DFT results

Formula  Symmetry  Functional  G [GPa]  Elastic modulus (E) [GPa]  experiment
Mo2SF  P-6m2  PBE  67  178  -
CoPrGe  I4₁md, No. 109  PBE  33.9  91  -
GeSi2N4  Fd-3m  PBE  211  499  -
WRe2C  P-6m2  r²SCAN  152.5  403  -
Pt₂PdEu  R3̄m, No. 166  r²SCAN  57  153  -
Cr₃O₈  C2/m, No. 12  r²SCAN+rVV10  24.5  60.1  -
In₄LaCa  P6₃/mmc, No. 194  r²SCAN  28  69  -
Na₂OHBr  P2₁/m, No. 11  PBE  4  12  -
ThNa₂F₆  P3̄, No. 147  r²SCAN  19.2  51  -
Hg₃O  P3₁21, No. 152  r²SCAN+rVV10  13.4  36.5  -
IrLi  P6̄m2, No. 187  r²SCAN  66  174  -
α-MoB2  P6/mmm  r²SCAN  172  435  MoB2 (phase not stated): Young's modulus 569 GPa
CuTi₂ScB₅  P3̄m1, No. 164  r²SCAN  152  360  -
BiInCsSb  C2/m, No. 12  r²SCAN+rVV10  14  34  -
In₂AuNi  P3̄m1, No. 164  r²SCAN  26.9  74  -
Os₂GdB₂  Fddd, No. 70  r²SCAN  63  173  -
BeNbSi  Pnma, No. 62  r²SCAN  122  299  -
Be₄MoTi  F4̄3m, No. 216  r²SCAN  115  280  -
Heusler LuPd2In  Fm-3m  r²SCAN  41  111  -
Zn₃Sr₂As₂O₂  I4/mmm, No. 139  r²SCAN+rVV10  49  122  -
Hg₂RbF₆  P4/mmm, No. 123  r²SCAN  21  56  -
GdLi₂KAs₂  P3̄m1, No. 164  r²SCAN  28.9  68  -
In₂PdTe₄  I4/m, No. 87  r²SCAN  16  38  -
Be₃Cu₄Ni₅  P4/mmm, No. 123  r²SCAN  87  225  -
MnO₂  Pa3̄, No. 205  r²SCAN  165  412  -
W₄TiC₅  R3̄m, No. 166  r²SCAN  264  641  -
GdB₉  P3̄m1, No. 164  r²SCAN  82.9  211  -
ScIr2Si2  P4/nmm  r²SCAN  57  156  -
VO₂H  P2₁2₁2₁, No. 19  r²SCAN+rVV10  94  237  -
GaMgYb  Pnma, No. 62  r²SCAN  27  69  -
TaPbO₃  Fd3̄m, No. 227  PBE  70  180  -
PrW2B6  Immm  PBE  165  404  -